Simulation summary

MoO₂Cl₂* → MoO₂Cl* + Cl* on I-precovered, Si-terminated Mo₃Si(110) (5.9 I/nm²), 1.35 nm² cell by harmonic transition-state theory on rev-vdW-DF2 (remark: this method missed its lab check on clean surfaces' barriers; the barrier may be far too high, as the path may not begin at the reactant's lowest pose; the layer rearranges into a higher form than its reference, and a lower one may exist; may be too fast, as any rise to the separated fragments isn't counted) → log10 of the forward rate constant in s⁻¹ (200 °C) 1.4, log10 of the forward rate constant in s⁻¹ (300 °C) 3.4, log10 of the forward rate constant in s⁻¹ (400 °C) 4.7, log10 of the reaction probability per collision from the gas (300 °C, if the layer doesn't block it) -10.1
reaction Si₃H₈* → SiH₃SiH₂* + SiH₃* on Si-terminated NbSi₂(10-12) precovered with 3.9 N(CH₃)₂ per nm², 1.53 nm² cell by harmonic transition-state theory on optB88-vdW//rev-vdW-DF2 (remark: the same calculation in rev-vdW-DF2 missed its lab check on clean surfaces' barriers; an adsorbed state may be short-lived; it may split as it lands; the surface itself rearranges; the layer rearranges into a higher form than its reference, and a lower one may exist; only an estimate, as no saddle converged) → log10 of the forward rate constant in s⁻¹ (200 °C) -3.3, log10 of the forward rate constant in s⁻¹ (300 °C) -1.3, log10 of the forward rate constant in s⁻¹ (400 °C) 0.2
reaction Al(Me-amd)(CH3)2* → Al(Me-amd)(CH3)* + CH3* on Al/Cu-terminated θ-CuAl2(101), Me-amd: N,N'-dimethylacetamidinate by harmonic transition-state theory on RPBE//rev-vdW-DF2 (remark: the reactant is unbound in this method, so this means little) → log10 of the forward rate constant in s⁻¹ (200 °C) 9.9, log10 of the forward rate constant in s⁻¹ (300 °C) 10.4, log10 of the forward rate constant in s⁻¹ (400 °C) 10.7
SiH₂I₂* → SiH₂I* + I* on the Si-terminated tetragonal MoSi₂(112) surface with 4.0 N(CH₃)₂/nm² preadsorbed, 1.24 nm² cell by harmonic transition-state theory on r²SCAN+rVV10//rev-vdW-DF2 (remark: the same calculation in rev-vdW-DF2 missed its lab check on clean surfaces' barriers; the barrier may be too high, as the path starts above the reactants' lowest state; the surface itself rearranges; the layer rearranges into a higher form than its reference, and a lower one may exist; DFT didn't follow the whole path) → log10 of the forward rate constant in s⁻¹ (200 °C) -2.1, log10 of the forward rate constant in s⁻¹ (300 °C) 0.5, log10 of the forward rate constant in s⁻¹ (400 °C) 2.3, log10 of the backward rate constant in s⁻¹ (300 °C, per site at unit coverages) -6.8, log10 of the reaction probability per collision from the gas (300 °C, if the layer doesn't block it) -12.9
reaction Ni(cyclo[C(CHCH3)CHCHCHCH])* → Ni* + cyclo[C(CHCH3)CHCHCHCH]* on Ni/Si-terminated NiSi(010) (axes b < a < c) by harmonic transition-state theory on optB88-vdW//rev-vdW-DF2 (remark: the same calculation in rev-vdW-DF2 missed its lab check on barriers; a bond is so stretched that an adsorbate may be little more than its pieces; the barrier may be far too high, as the path may not begin at the reactant's lowest pose; the path may not begin at the reactant's pose) → log10 of the forward rate constant in s⁻¹ (200 °C) 3.3, log10 of the forward rate constant in s⁻¹ (300 °C) 4.9, log10 of the forward rate constant in s⁻¹ (400 °C) 6.1
the reaction TiCl4* + SiH3* → TiCl3* + SiH3Cl* on Si/Ti-terminated Ti5Si3(0001) by harmonic transition-state theory on RPBE//rev-vdW-DF2 (remark: the program warned about an electronic state; a much lower path may exist; only an estimate, as no saddle converged; further bonds break past the saddle) → log10 of the forward rate constant in s⁻¹ (200 °C, per site at unit coverages) -17.7, log10 of the forward rate constant in s⁻¹ (300 °C, per site at unit coverages) -12.2, log10 of the forward rate constant in s⁻¹ (400 °C, per site at unit coverages) -8.3, log10 of the backward rate constant in s⁻¹ (300 °C, per site at unit coverages) -18.0
dissociation of adsorbed CH₃CH₂OH into CH₂CH₂OH* and H* on Ir(111) bearing 1.9 hexafluoroacetylacetonate per nm², 1.61 nm² cell, hfac: hexafluoroacetylacetonate by harmonic transition-state theory on optB88-vdW//rev-vdW-DF2 (remark: the same calculation in rev-vdW-DF2 missed its lab check on clean surfaces' barriers) → log10 of the forward rate constant in s⁻¹ (200 °C) 5.1, log10 of the forward rate constant in s⁻¹ (300 °C) 6.4, log10 of the forward rate constant in s⁻¹ (400 °C) 7.3, log10 of the backward rate constant in s⁻¹ (300 °C, per site at unit coverages) 8.0
reaction MoCp2Cl2* + Al* → MoCp2Cl* + AlCl* on Mo(110) precovered with 14.3 Al per nm², 1.75 nm² cell by harmonic transition-state theory on rev-vdW-DF2 (remark: this method missed its lab check on clean surfaces' barriers; the barrier may be too high, as the path starts above the reactants' lowest state; a lower path, on which other bonds change too, may exist; may be too fast, as any rise to the separated fragments isn't counted) → log10 of the forward rate constant in s⁻¹ (200 °C, per site at unit coverages) 3.2, log10 of the forward rate constant in s⁻¹ (300 °C, per site at unit coverages) 4.5, log10 of the forward rate constant in s⁻¹ (400 °C, per site at unit coverages) 5.4
reaction Pt(CH3)2(cod)* + H* → Pt(CH3)(cod)* + CH4* on Pt(111), cod: 1,5-cyclooctadiene by harmonic transition-state theory on RPBE//rev-vdW-DF2 → log10 of the forward rate constant in s⁻¹ (200 °C, per site at unit coverages) 5.0, log10 of the forward rate constant in s⁻¹ (300 °C, per site at unit coverages) 6.4, log10 of the forward rate constant in s⁻¹ (400 °C, per site at unit coverages) 7.5, log10 of the backward rate constant in s⁻¹ (300 °C, per site at unit coverages) -4.5
elementary step C₂H₅* → CH₃CH* + H* at the Hf/N-terminated (100) surface of HfN by harmonic transition-state theory on rev-vdW-DF2 (remark: this method missed its lab check on barriers) → log10 of the forward rate constant in s⁻¹ (200 °C) -1.2, log10 of the forward rate constant in s⁻¹ (300 °C) 1.3, log10 of the forward rate constant in s⁻¹ (400 °C) 3.0, log10 of the backward rate constant in s⁻¹ (300 °C, per site at unit coverages) 7.6
dissociation of Si₂H₆* into SiH₃SiH₂* and H* on the Si-terminated NiSi₂(111) surface precovered with 15.6 Si atoms/nm², 1.15 nm² cell by harmonic transition-state theory on optB88-vdW//rev-vdW-DF2 (remark: the same calculation in rev-vdW-DF2 missed its lab check on clean surfaces' barriers) → log10 of the forward rate constant in s⁻¹ (200 °C) 4.6, log10 of the forward rate constant in s⁻¹ (300 °C) 5.9, log10 of the forward rate constant in s⁻¹ (400 °C) 6.9, log10 of the reaction probability per collision from the gas (300 °C) -5.9
the reaction Ru(EtCp)2* → Ru(cyclo[C(CHCH3)CHCHCHCH])(EtCp)* + H* on Al-terminated RuAl(100) precovered with 1.9 CH3CH(CH2)CH3 per nm², 1.61 nm² cell by harmonic transition-state theory on r²SCAN+rVV10//rev-vdW-DF2 (remark: the same calculation in rev-vdW-DF2 missed its lab check on clean surfaces' barriers; may be too fast, as any rise to the separated fragments isn't counted) → log10 of the forward rate constant in s⁻¹ (200 °C) 0.3, log10 of the forward rate constant in s⁻¹ (300 °C) 2.4, log10 of the forward rate constant in s⁻¹ (400 °C) 3.9
reaction Ta(CH3C(CH2)(CH3)N)(N(CH3)2)3* → Ta(N(CH3)2)3* + CH3C(CH2)(CH3)N* on N-terminated ε-TaN(10-11) by harmonic transition-state theory on optB88-vdW//rev-vdW-DF2 (remark: the same calculation in rev-vdW-DF2 missed its lab check on barriers) → log10 of the forward rate constant in s⁻¹ (200 °C) -3.6, log10 of the forward rate constant in s⁻¹ (300 °C) -0.8, log10 of the forward rate constant in s⁻¹ (400 °C) 1.3, log10 of the backward rate constant in s⁻¹ (300 °C, per site at unit coverages) -11.7
reaction Zr(CH3)2Cp2* → Zr(CH2)(CH3)Cp2* + H* on Al-terminated D023-ZrAl3(110) by harmonic transition-state theory on RPBE//rev-vdW-DF2 (remark: the barrier may be too low, as DFT didn't follow the whole path; the reactant is unbound in this method, so this means little) → log10 of the forward rate constant in s⁻¹ (200 °C) 2.3, log10 of the forward rate constant in s⁻¹ (300 °C) 4.2, log10 of the forward rate constant in s⁻¹ (400 °C) 5.5
reaction Ru(cyclo[CCHCHCHCHCH])(tmm)* → Ru(tmm)* + cyclo[CCHCHCHCHCH]* on Ru(0001), tmm: trimethylenemethane by harmonic transition-state theory on RPBE//rev-vdW-DF2 (remark: an adsorbate's ring lies on the surface, and has nearly left its metal) → log10 of the forward rate constant in s⁻¹ (200 °C) 4.4, log10 of the forward rate constant in s⁻¹ (300 °C) 5.9, log10 of the forward rate constant in s⁻¹ (400 °C) 6.9
the reaction dmap* + HCOOH* → Hdmap* + HCOO* on Ni(111), Hdmap: 1-dimethylamino-2-propanol, dmap: 1-dimethylamino-2-propoxide by harmonic transition-state theory on rev-vdW-DF2 (remark: this method missed its lab check on barriers; no saddle was found on the path) → log10 of the forward rate constant in s⁻¹ (200 °C, per site at unit coverages) 8.4, log10 of the forward rate constant in s⁻¹ (300 °C, per site at unit coverages) 9.2, log10 of the forward rate constant in s⁻¹ (400 °C, per site at unit coverages) 9.8, log10 of the backward rate constant in s⁻¹ (300 °C, per site at unit coverages) 9.8
reaction SiH₃F* → SiH₃* + F* on Si-terminated ZrSi₂(021) (axes c < a < b) by harmonic transition-state theory on RPBE//rev-vdW-DF2 (remark: DFT didn't follow the whole path) → log10 of the forward rate constant in s⁻¹ (200 °C) 4.5, log10 of the forward rate constant in s⁻¹ (300 °C) 5.7, log10 of the forward rate constant in s⁻¹ (400 °C) 6.6, log10 of the backward rate constant in s⁻¹ (300 °C, per site at unit coverages) -1.1, log10 of the reaction probability per collision from the gas (300 °C) -10.3
O-transfer step from adsorbed CCHCHCHCO to the Rh(100) surface, CCHCHCHCO* → CCHCHCHC* + O* by harmonic transition-state theory on r²SCAN+rVV10//rev-vdW-DF2 (remark: the same calculation in rev-vdW-DF2 missed its lab check on barriers) → log10 of the forward rate constant in s⁻¹ (200 °C) 1.6, log10 of the forward rate constant in s⁻¹ (300 °C) 3.7, log10 of the forward rate constant in s⁻¹ (400 °C) 5.1, log10 of the backward rate constant in s⁻¹ (300 °C, per site at unit coverages) 0.5
the reaction CH3F* → CH3* + F* on Co/Si-terminated CoSi2(110) by harmonic transition-state theory on RPBE//rev-vdW-DF2 → log10 of the forward rate constant in s⁻¹ (200 °C) 2.7, log10 of the forward rate constant in s⁻¹ (300 °C) 4.4, log10 of the forward rate constant in s⁻¹ (400 °C) 5.7, log10 of the backward rate constant in s⁻¹ (300 °C, per site at unit coverages) -9.0, log10 of the reaction probability per collision from the gas (300 °C) -10.9
reaction Ni(iPr-dad)2* → Ni(iPr-dad)* + iPr-dad* on Al/Ni-terminated NiAl(110) precovered with 0.6 iPr-dad per nm², 1.64 nm² cell, iPr-dad: 1,4-diisopropyl-1,4-diazabutadiene by harmonic transition-state theory on r²SCAN+rVV10//rev-vdW-DF2 (remark: the same calculation in rev-vdW-DF2 missed its lab check on clean surfaces' barriers; the path may rise further; only an estimate, as no saddle converged; may be too fast, as any rise to the separated fragments isn't counted) → log10 of the forward rate constant in s⁻¹ (200 °C) 2.9, log10 of the forward rate constant in s⁻¹ (300 °C) 4.3, log10 of the forward rate constant in s⁻¹ (400 °C) 5.2
reaction CuI* → Cu* + I* on Al/Cu-terminated η2-CuAl(001) (axes b < c < a) by harmonic transition-state theory on rev-vdW-DF2 (remark: this method missed its lab check on barriers; the saddle has no imaginary mode on a rigid slab) → log10 of the forward rate constant in s⁻¹ (200 °C) 7.8, log10 of the forward rate constant in s⁻¹ (300 °C) 8.6, log10 of the forward rate constant in s⁻¹ (400 °C) 9.1, log10 of the backward rate constant in s⁻¹ (300 °C, per site at unit coverages) 11.1, log10 of the reaction probability per collision from the gas (300 °C) 0.0
the reaction SiH3Cl* → SiH3* + Cl* on Ni-terminated δ-Ni2Si(100) (axes b < a < c) precovered with 5.7 CO per nm², 1.05 nm² cell by harmonic transition-state theory on optB88-vdW//rev-vdW-DF2 (remark: the same calculation in rev-vdW-DF2 missed its lab check on clean surfaces' barriers; the layer rearranges into a higher form than its reference, and a lower one may exist; it may split as it lands; the barrier may be too high, as the path starts above the reactants' lowest state; no saddle was found on the path) → log10 of the forward rate constant in s⁻¹ (200 °C) 3.7, log10 of the forward rate constant in s⁻¹ (300 °C) 5.5, log10 of the forward rate constant in s⁻¹ (400 °C) 6.7
surface reaction SiH₂I₂* → SiH₂I* + I* on the silicon-terminated (111) face of C54-phase TiSi₂ at an initial CH₃ coverage of 10.3 per nm², 1.36 nm² cell by harmonic transition-state theory on r²SCAN+rVV10//rev-vdW-DF2 (remark: the same calculation in rev-vdW-DF2 missed its lab check on clean surfaces' barriers; the surface itself rearranges; the layer rearranges into a lower form than its reference; the layer has a lower arrangement that the search missed; counts from the reactant's rearranged layer; may include a further rebuilding of the surface; the barrier may be too low, as DFT didn't follow the whole path) → log10 of the forward rate constant in s⁻¹ (200 °C) -4.6, log10 of the forward rate constant in s⁻¹ (300 °C) -1.4, log10 of the forward rate constant in s⁻¹ (400 °C) 0.9
reaction Al(CH3)* → Al* + CH3* on Al-terminated Al3Ta(110) precovered with 17.2 Al per nm², 1.4 nm² cell by harmonic transition-state theory on r²SCAN+rVV10//rev-vdW-DF2 (remark: the same calculation in rev-vdW-DF2 missed its lab check on clean surfaces' barriers; the saddle has no imaginary mode on a rigid slab) → log10 of the forward rate constant in s⁻¹ (200 °C) 2.0, log10 of the forward rate constant in s⁻¹ (300 °C) 3.7, log10 of the forward rate constant in s⁻¹ (400 °C) 4.8
the reaction SiICH3* → CH3* + SiI* on Si-terminated Mo5Si3(110) by harmonic transition-state theory on optB88-vdW//rev-vdW-DF2 (remark: the same calculation in rev-vdW-DF2 missed its lab check on barriers) → log10 of the forward rate constant in s⁻¹ (200 °C) -4.4, log10 of the forward rate constant in s⁻¹ (300 °C) -1.5, log10 of the forward rate constant in s⁻¹ (400 °C) 0.6, log10 of the backward rate constant in s⁻¹ (300 °C, per site at unit coverages) 1.8
elementary step SiH₄* → SiH₃* + H* on RuSi(110) (CsCl structure, Ru/Si termination) precovered with 13.4 O nm⁻², 0.97 nm² cell by harmonic transition-state theory on r²SCAN+rVV10//rev-vdW-DF2 (remark: the same calculation in rev-vdW-DF2 missed its lab check on clean surfaces' barriers; the surface itself rearranges; the layer rearranges into a lower form than its reference; it may split as it lands; the layer has a lower arrangement that the search missed; counts from the reactant's rearranged layer; the top may be too high, as its layer is in a higher form than the reactant's; may include a further rebuilding of the surface; DFT didn't follow the whole path; an earlier saddle may be higher) → log10 of the forward rate constant in s⁻¹ (200 °C) 7.6, log10 of the forward rate constant in s⁻¹ (300 °C) 8.2, log10 of the forward rate constant in s⁻¹ (400 °C) 8.5